We ran AMSET without the carriers' screening of phonons (r2SCAN's bands fitted to HSE06's, with spin-orbit coupling) on La6WO12 [R-3] and found that its AMSET electron drift mobility at T = 900 K is 0.0 cm² V⁻¹ s⁻¹, its maximum n-type power factor at 900 K (AMSET) is 0.2 μW/(cm K²), its S (AMSET, ne = 10¹⁹ cm⁻³, T = 900 K) is -592 μV/K, its peak n-type ZT at 900 K with an assumed lattice thermal conductivity is 0.02, its μe (AMSET, 900 K, second-best axis) is 0.0 cm² V⁻¹ s⁻¹ and its inverse electron lifetime due to polar phonons in the impurity-free crystal at 900 K is 400.1 per ps.
We ran DFT (r2SCAN) on AuAs2 [C2/c] and found that its formation energy from the elements is -0.04 eV atom⁻¹.